{"formula": "N dangling bond (backed by two Ga and one Al) with S in place of the N near the interface of Al2O3 on Al0.25Ga0.75N(0001)", "case": "1.3 Å into the Al0.25Ga0.75N from its (000-1) nitrogen-face interface with Al2O3 (interface 2)", "xc": "DFT-r2SCAN", "remark": "one site in one model; shallow levels aren't counted", "equilibrium defect charge state across the full band gap of Al0.25Ga0.75N [e]": 0.00}
{"formula": "an N dangling bond (backed by two Ga and one Al) with added H near the interface of SiO2 on the polar faces of Al0.25Ga0.75N", "case": "1.1 Å into the Al0.25Ga0.75N from interface 2, the N face, (000-1), of Al0.25Ga0.75N against SiO2", "xc": "DFT-HSE06", "remark": "one site in one model; shallow levels aren't counted; a lower structure may be missing", "equilibrium defect charge state across the full band gap of Al0.25Ga0.75N [e]": 0.00}
{"formula": "N dangling bond (backed by three Ga) with added H near the interface of Si3N4 on the polar faces of Al0.25Ga0.75N", "case": "1.0 Å into the Al0.25Ga0.75N from its (000-1) nitrogen-face interface with Si3N4 (interface 2)", "xc": "DFT-HSE06", "remark": "one site in one model; shallow levels aren't counted; a lower structure may be missing", "equilibrium defect charge state across the full band gap of Al0.25Ga0.75N [e]": 0.00}